Within HSE06 on r²SCAN geometries, an O atom (bonded to 2 In, 1 Ga and 1 Zn; 3.97 Å from the defect) at interstitial H (charge -1; as H on metal; nearest metals Zn at 1.6 Å, In at 2.1 Å, Zn at 2.8 Å, In at 3.0 Å and Ga at 3.3 Å) in amorphous InGaZnO4 (remark: such values missed their lab check; a learned potential made the glass; usually not the lowest form at this charge) is found to have a ¹⁷O quadrupolar coupling constant C_Q of 3.46 MHz.

Within DD-PBE0 on HSE06 geometries, lithium at an interstitial site adjacent to a silicon vacancy (Li_i–V_Si) in α-quartz SiO2 (charge -2, spin 1/2, about C1 symmetry, nucleus: O with 1 Si at 1.59 Å and 1 Li at 1.86 Å, 2.32 Å from the atom with the most spin) (remark: HSE06, which gave the structure, may spread the hole too far) is found to have an isotropic ¹⁷O hyperfine constant A_iso of -102 MHz, a ¹⁷O anisotropic hfi parameter (A∥ − a)/2 of -44.0 MHz, a ¹⁷O quadrupolar coupling constant C_Q of -5.07 MHz and a local spin population from Voronoi analysis of 0.270 electrons.

Within optB88-vdW//rev-vdW-DF2, CH3NH2(ads) → CH3(ads) + NH2(ads) on Ru(10-15) (remark: the same calculation in rev-vdW-DF2 missed its lab check) is found to have a transition-state energy relative to the adsorbed reactant of 1.71 eV and an apparent activation energy relative to the gas-phase reactant of 0.15 eV.

Within DFT-r2SCAN, iridium on the hafnium site (IrHf) in monoclinic HfO2 (spin-polarized, total moment 1 μB at charge state -2 and 0 μB at charge state -3) (remark: one charge is never the lowest (negative U); the host also self-traps holes; such energies were too low in their lab check) is found to have a vertical emission energy for radiative capture of a hole by the defect in charge state -3 of 2.46 eV and a Franck-Condon photoionization energy for hole release from charge -2 of 4.16 eV.